First-principles data

At the HSE06 (relaxed in HSE06) level, a substitutional nitrogen impurity (N_O) in amorphous In-Ga-Zn-O of composition In:Ga:Zn = 2:1:1 (at an O site originally bonded to In at 2.10 Å, In at 2.17 Å, In at 2.19 Å, In at 2.38 Å, Fermi level at the conduction band minimum, against ½N2 and ½O2) (remark: a learned potential made the glass; not checked against measurements, and a related check on crystals missed; one site in one model; includes a lasting rearrangement of the glass) shows a defect formation energy, q = +1 of 5.69 eV.
According to r2SCAN-D4/SMD//B3LYP-D4 with 12 explicit outer waters, the formation of [Si(H3SiO4)(OH)3] and H2O from [Si(OH)4] and H4SiO4 in aqueous solution (ligand, in any protonation state: silicate) (remark: not checked against measurements, and ωB97M-V/SMD's mean absolute error on binding constants is 1.8 log units; a structure keeps a stray imaginary mode) has a log K at 25 °C of -0.1.